Computed values

NbAl3 (I4/mmm), Re on Nb's site, rich limits set by the pure elements or spontaneous vacancies, ignoring other compounds by RPBE on r²SCAN geometries (remark: not checked against measurements) -> solution energy of Re under Nb-rich conditions, relative to bulk Re 1.24 eV, solution energy of Re under Al-rich conditions, relative to bulk Re -0.43 eV
aqueous reaction HOCl + H16OSi10 (SMILES O[SiH]1[SiH]2[SiH2][SiH]3[SiH2][SiH]([SiH2]2)[SiH2][SiH]1[SiH2]3) → HCl + H16O2Si10 (SMILES O[SiH]1O[SiH]2[SiH2][SiH]3[SiH2][SiH]([SiH2]2)[SiH2][SiH]1[SiH2]3), 1 M undissociated species in pure water, implicit solvent only by LC-ωPBE-D3(BJ)/SMD//B3LYP-D4 (remark: checked against only a few measurements) -> reaction free energy at 25 °C -406.7 kJ/mol
N dangling bond (two Si back-bonds) carrying added H in the interface region of Si3N4 on polar Al0.25Ga0.75N, 1.8 Å from the N-face Al0.25Ga0.75N (000-1) interface (interface 2) into the amorphous Si3N4 by HISS (remark: one site in one model; a lower structure may be missing; not checked against measurements) -> passivation energy ΔE_pass w.r.t. molecular H2 at E_F − E_VBM = E_g/2 in Al0.25Ga0.75N (< 0 if exothermic) -2.31 eV
hexagonal La2O3, Sr_La center, M_tot = 1 μ_B at q = 0, M_tot = 0 μ_B at q = -1 by HISS (remark: the same atoms are lower as another defect; the host also self-traps holes; such barriers missed their lab check, and real ones can be far lower) -> classical barrier to hole trapping by the defect in charge state -1, from configuration-coordinate curves 0.00 eV, Marcus barrier for hole capture in charge state -1 0.00 eV
α-Al2O3 (R-3c), Si on Al's site next to Y on Al's site, charge 0, spin 1/2, about C3 symmetry, nucleus: Al with 6 O at 1.77 to 2.11 Å, 2.91 Å from the atom with the most spin, mean of 3 alike by r²SCAN on HSE06 geometries (remark: this charge is never the stable one; the isotropic part lacks core polarization) -> isotropic component of the aluminum-27 hyperfine interaction -3.82 MHz, axial part b of the aluminum-27 hyperfine interaction (A∥ = A_iso + 2b) 0.56 MHz
wurtzite GaN (P63mc), Os on Ga's site, in its lowest form at each charge by DD-r²SCAN (remark: not checked against measurements) -> lowest eigenvalue of the elastic dipole tensor in charge state +2, with the Fermi level at the VBM (positive for lattice expansion) 0.8 eV, middle principal elastic dipole moment at charge +2, Fermi level at VBM (sign convention: positive expands the crystal) 9.0 eV, largest eigenvalue of the defect force-dipole tensor at charge +2, with the Fermi level at the valence band edge (positive when the defect expands the lattice) 9.9 eV
non-crystalline GeSe2, one triplet O2 molecule, deepest energy well in a single cell, centered 3.39 Å from the closest atom of the undisturbed matrix, with a closest contact of 3.38 Å between O and Se by r²SCAN on r²SCAN+rVV10 geometries (remark: not checked against measurements; a learned potential made the glass; the search can miss sites where the gas takes an electron or reacts) -> incorporation energy relative to the isolated gas species (negative if bound) -0.05 eV
joint attack of HF and H3O⁺ in water that cleaves the Ge–O bond of GeF3-OSiH3 (a molecular model of SiGe oxide), 3 additional explicit water molecules, 1 M preassociated etchant, associative pathway by PBE0-D3(BJ)/SMD//B3LYP-D4 (remark: this method missed its lab check; the vibrations don't confirm a saddle) -> Gibbs free energy barrier at 25 °C (largest rise from the reactants or any preceding minimum) 34.8 kJ/mol, log10 of the Eyring rate constant per bond (s⁻¹) at 25 °C and 1 M preassociated etchant 6.7
α-cristobalite SiO2(101) slab terminated by 4.9 single Si–OH groups per nm² of surface, etch step (*O)2SiF2 + HCl(g) + NH3(g) → (*O)SiClF2 + *OH + NH3(g) (HCl breaking the Si-O back bond, with NH3 as the proton's relay; once the site has reacted with 1 HF), 1.63 nm² slab model by HSE06-D3(BJ)//r²SCAN+rVV10 (remark: r2SCAN+rVV10 missed its lab check on barriers; a higher saddle may lie on the way; a proton is already shared or passed in the adsorbed state; the saddle covers only a later part of the step) -> activation energy from the adsorbed state 1.45 eV
2-atom Cu cluster on clean Ge(100), p(2×2) asymmetric-dimer reconstruction, lowest-lying isomer found, unreacted with the support by PBEsol (remark: the same calculation in r2SCAN+rVV10 missed its lab check; an atom lies within the surface; the lowest form lies wholly beneath the top layer) -> E_b/n relative to isolated adatoms (positive = attractive) -0.06 eV, E_(N−1) + E_1 − E_N (adsorbed clusters and isolated adatom) -0.11 eV
ligand-exchange pathway from MoO2I2 + TiCl4 to MoO2ClI + TiCl3I in the gas phase by ωB97X-D3(BJ) -> reaction entropy change ΔS at 298 K and a pressure of 1 bar 17.3 J/(mol K), ZPE correction to ΔH_rxn 0.1 kJ/mol
Hf(CH3)2(a) + H(a) → Hf(CH3)(a) + CH4(a) step on the Si termination of HfSi(210) (axis lengths b < c < a) by optB88-vdW//rev-vdW-DF2 (remark: this method puts whole depositions too far uphill) -> ΔE of reaction with adsorbates at infinite separation 0.42 eV
a-InGaZnO (In:Ga:Zn = 5:1:6), In atom (bonded to 4 O at 2.03 to 2.10 Å), quenched structure 5, no defects by HSE06 on r²SCAN geometries (remark: such values missed their lab check, which had only other elements; a learned potential made the glass) -> C_Q (e²qQ/h) of ¹¹⁵In -191 MHz
monoclinic ZrO2 (P21/c, #14), Ru_Zr center, charge -1, spin 1/2, about C1 symmetry, nucleus: Zr with 7 O at 2.05 to 2.27 Å, 3.17 Å from the atom with the most spin by PBEsol on HSE06 geometries -> net spin within the atom's Voronoi cell 0.002 electrons
inward N transport at the C54-TiSi2(131) surface terminated by both Si and Ti, a < b < c, areal density 1.4 N nm⁻², inward hop from the lowest-energy on-surface site to the lowest-energy site no deeper than 2.15 Å by RPBE + harmonic transition-state theory on rescaled rev-vdW-DF2 geometries and vibrations (remark: not checked against measurements) -> log₁₀[k(200 °C)/s⁻¹] -2.7, log₁₀[k(300 °C)/s⁻¹] 0.2, log₁₀[k(400 °C)/s⁻¹] 2.2
In-Ga-O in the amorphous phase (In:Ga at. ratio 2:1), O atom (bonded to 3 In and 1 Ga; 3.84 Å from the defect) at an O vacancy holding two H (charge +2; as one H on metal and a hydroxyl; the missing O was bonded to 4 In; nearest metals In at 2.1 Å, In at 2.2 Å, In at 2.5 Å, In at 2.6 Å and Ga at 3.6 Å) by LAK on r²SCAN geometries (remark: such values missed their lab check; a learned potential made the glass) -> electric quadrupole coupling constant C_Q of the O-17 nucleus 2.27 MHz